DFT results

## c-BAs, substitutional Ni impurity at the B site, q = +1, defect density 1×10²⁰ cm⁻³, without phonon-carrier scattering
PBEsol (partly with r2SCAN force constants) + T-matrix and Boltzmann transport results
remark: the same calculation in r2SCAN missed its lab check on dopants that give free carriers; rough, as its electronic state depends on the k-points; the force constants are rough; sensitive to a small gap between the defect's levels
average defect scattering rate of 1.5 THz phonons from the force-constant difference alone: 5.8 ns⁻¹
average defect scattering rate of 2 THz phonons from the force-constant difference alone: 34 ns⁻¹
average defect scattering rate of 3 THz phonons from the force-constant difference alone: 190 ns⁻¹
average defect scattering rate of 4 THz phonons from the force-constant difference alone: 110 ns⁻¹
average defect scattering rate of 6 THz phonons from the force-constant difference alone: 66 ns⁻¹
average defect scattering rate of 8 THz phonons from the force-constant difference alone: 67 ns⁻¹

## CH3C(CH3)N* → CH3C(CH2)N* + H* on Al/Cu-terminated η2-CuAl(001) (axes b < c < a)
r2SCAN+rVV10//rev-vdW-DF2 results
remark: not checked against measurements
reaction energy at infinite separation of the adsorbed species: 0.05 eV

## O_i near the a-HfO2/a-Al2O3 interface, interface 1, depth 3.1 Å into a-HfO2, CN(Hf) = 2 and CN(O) = 1 for charge +2, CN(Hf) = 3 for charge -2
DFT (r2SCAN) results
remark: one site in one model; shallow levels aren't counted; includes a wider rearrangement of the stack; the defect moves or rebonds away from this site
lowest-formation-energy charge state with the Fermi level at the valence band edge of amorphous HfO2: 0.00 e
thermodynamically stable charge state for E_F at the a-HfO2 CBM: -2 e

## W(110) with one atom added on the surface, reaction W(CO)6* → W(CO)6(g) at the added W atom (originally bonded to 4 W), in-plane supercell area: 1.77 nm2
r2SCAN+rVV10 results
remark: not checked against measurements; a state may be metastable
etch product desorption energy: 5.36 eV

## EtOH adsorbed on fluorinated α-Al2O3(0001), with 5.1 terminal F and 5.1 bridging F per nm², adsorbed without dissociation, 0.73/nm²
r2SCAN+rVV10 results
remark: a bond of the surface opens
energy cost of deforming the surface to its adsorbed geometry: 1.09 eV
E_def(adsorbate): 0.10 eV
ΔE_int of the deformed adsorbate and slab: -2.91 eV
nonlocal dispersion contribution to the adsorption energy: -0.23 eV

## 4H-SiC, substitutional P impurity at the C site adjacent to interstitial O, 4H polytype, charge 0, spin 1/2, on the quasi-cubic site of C, about C1 symmetry, nucleus: Si with 4 C at 1.88 to 1.90 Å, 2.69 Å from the atom with the most spin
DD-PBE0 on HSE06 geometries results
remark: this charge is never the stable one; probably depends on the cell's size; sensitive to the k-mesh; rough, as it's sensitive to the k-mesh; the isotropic part lacks core polarization
A_iso(²⁹Si): -28.9 MHz
axial component b of the ²⁹Si hyperfine tensor (A∥ = a + 2b): -1.42 MHz

## dissociation of adsorbed CO2 into adsorbed CO and O on O-precovered Ir(211) (9.1 O atoms per nm²), periodic surface cell of 1.09 square nanometres
harmonic transition-state theory on RPBE//rev-vdW-DF2 results
remark: the layer rearranges into a higher form than its reference, and a lower one may exist; the layer has a lower arrangement that the search missed; the search may have missed a lower arrangement of the layer
log10 of the backward rate constant in site⁻¹ s⁻¹ at 300 °C and unit coverages: 2.3

## OH-bearing amorphous InGaZnO4 in reconstructed form, with OH exchanged for Br at 3.4 per nm², recoil ejection of Zn from the surface, Zn launched straight out along the surface normal, 3×Zn-O + 1×Zn-Br bonds, 1.80 Å under the highest atom, A = 1.16 nm², T = 0 K
DFT (r2SCAN) results
remark: not checked against measurements; a learned potential made the glass
unrelaxed removal energy of neutral Zn (all atoms fixed): 7.41 eV

## reaction Cu(hfac)(cod)(g) + Al(CH3)3(g) → Cu(s) + Al(hfac)(CH3)2(g) + cod(g) + CH3(g), cod: 1,5-cyclooctadiene, hfac: hexafluoroacetylacetonate
r2SCAN+rVV10//rev-vdW-DF2 results
remark: this method missed its lab check, putting depositions too far uphill
ΔE_elec of reaction: -0.39 eV
Δ_rG at 200 °C, p_i = 1 bar for every gas: -1.14 eV
Δ_rG at 300 °C, p_i = 1 bar for every gas: -1.28 eV
Δ_rG at 400 °C, p_i = 1 bar for every gas: -1.42 eV

## amorphous 5:1:6 indium-gallium-zinc oxide, O atom (bonded to 2 In and 2 Zn; 3.59 Å from the defect) at interstitial H (charge +1; as a hydroxyl; nearest metals Zn at 2.4 Å, Ga at 2.6 Å, Zn at 2.6 Å, Zn at 2.7 Å and In at 2.8 Å)
HSE06 on r2SCAN geometries results
remark: such values missed their lab check; a learned potential made the glass
¹⁷O quadrupole coupling C_Q (eQV_zz/h): 1.80 MHz

## magnesium cadmium telluride Mg3CdTe4 (space group No. 215), substitutional Pd impurity at the Cd site, alloy with an ordered atomic arrangement
r2SCAN+rVV10 with HSE06 band edges results
ZPL (h⁺ capture at q = -1): 1.43 eV
lattice relaxation energy for hole capture by the -1 charge state: 0.25 eV
mean phonon energy of the q → q + 1 hole-capture transition with q = -1: 23 meV
lower bound on the HR factor for hole capture at charge -1: 11.0
classical barrier ΔE_b for non-radiative hole capture in the -1 charge state: 1.39 eV
PL band width W(300 K) for hole capture by the -1 state: 0.28 eV

## trivalent germanium center back-bonded to three silicon atoms near the SiO2/Si0.75Ge0.25(001) interface (relaxed Si0.75Ge0.25), 0.5 Å into the Si0.75Ge0.25 from interface 2, total charge 0, reaction: Ge• + HF → Ge-F + H
RPBE results
remark: one path at one site in one model; not checked against measurements
energy of the initial state with respect to the neutral dangling bond plus free HF: -0.03 eV
transition-state energy relative to the isolated neutral dangling bond and gas-phase HF: 2.03 eV
final-state energy relative to the isolated neutral dangling bond and gas-phase HF: 1.78 eV
energy of the separated products relative to the separated reactants: 1.61 eV

## otherwise H-covered Ge(001) with a (2×1) reconstruction, reaction C3H7* → H* + C3H6(g) (β-hydride elimination; the group's β H atom goes to the Ge atom that bore the alkyl) at the two atoms of one dimer (Ge-C3H7 and Ge-H), 2.56 nm² simulation cell
HSE06-D3(BJ)//r2SCAN+rVV10 with a ωB97M-V cluster correction results
remark: not checked against measurements
barrier height: 3.54 eV
backward barrier from the adsorbed products: 2.36 eV

## intermetallic NbAl3 (space group No. 139), Hf diffusion via vacancies, substitutional on the Al site, paired with V_Al
DFT (r2SCAN) results
remark: not checked against measurements; an upper bound; activation energies built on it missed their lab check
in-plane migration barrier, (001) plane: 1.40 eV
upper limit on the migration energy for diffusion in all three dimensions: 1.82 eV
highest saddle-point energy for solute jumps, relative to the most stable solute–vacancy pair: 0.51 eV

## reaction SiH3N(CH3)2* → SiH2N(CH3)2* + H* on Si-terminated PtSi(011) (axes b < a < c) precovered with 17.7 Pt per nm², periodic surface cell of 1.58 square nanometres
harmonic transition-state theory on optB88-vdW//rev-vdW-DF2 results
remark: the same calculation in rev-vdW-DF2 missed its lab check on clean surfaces' barriers; the saddle has no imaginary mode on a rigid slab; may be too fast, as any rise to the separated fragments isn't counted
log10 of the fraction of gas-phase collisions with the surface that lead to reaction at 300 °C: 0.0

## reaction HCOOH* → HCO* + OH* on Mo(110) precovered with 1.1 PhMe per nm², periodic surface cell of 1.75 square nanometres
optB88-vdW//rev-vdW-DF2 results
remark: the same calculation in rev-vdW-DF2 missed its lab check on clean surfaces' barriers; the clean surface's cell may differ in width
change in apparent activation energy relative to the clean surface, both measured from the gas phase: 0.09 eV